orthorhombic TaWSiN (Pmm2) / LDA / formation enthalpy -0.4 eV per atom
hexagonal SnCuLu (P63mc) / PBEsol / formation enthalpy -0.6 eV per atom
Cd2MgBr6 (P-3m1) / PET-OMAD-S (machine-learned potential) / formation enthalpy -1.0 eV per atom
Hg2TeO3 (Pma2) / PBE+D4 (remark: doubtful: it includes the strain energy of another functional's geometry) / formation enthalpy -0.5 eV per atom
tetragonal TiGa2SrO6 (P4/mmm) / MACE-MPA-0 (machine-learned potential) / formation enthalpy -2.0 eV per atom
orthorhombic Ga2AsSb (Pmm2) / PBE+D3 (remark: doubtful: it includes the strain energy of another functional's geometry) / formation enthalpy -0.2 eV per atom
trigonal SiGe (P-3m1) / MACE-MPA-0 (machine-learned potential) / formation enthalpy 0.0 eV per atom
Li6ZnCl8 (Fm-3m) / LDA / formation enthalpy -1.9 eV per atom
K2O6BrCl (Cm) / PBE / formation enthalpy -0.8 eV per atom
cubic Al2Mo (Fm-3m) / LDA (remark: doubtful) / formation enthalpy 0.5 eV per atom
orthorhombic NiPtFeCr (Pmm2) / revTPSS (remark: doubtful: it includes the strain energy of another functional's geometry) / formation enthalpy -0.1 eV per atom
tetragonal Ga2Mg3O5Cl2 (I4/mmm) / r2SCAN+D3(BJ) (remark: doubtful: it includes the strain energy of another functional's geometry) / formation enthalpy -2.1 eV per atom
tetragonal PbSiGe2 (P-4m2) / LDA (remark: doubtful: it includes the strain energy of another functional's geometry) / formation enthalpy 0.2 eV per atom
tetragonal SnZrSr2O6 (P4mm) / r2SCAN+rVV10 / formation enthalpy -3.1 eV per atom
trigonal SnGe7 (P3m1) / optB86b-vdW / formation enthalpy 0.0 eV per atom
Li2FeCl4 (Cmmm) / PBEsol / formation enthalpy -1.4 eV per atom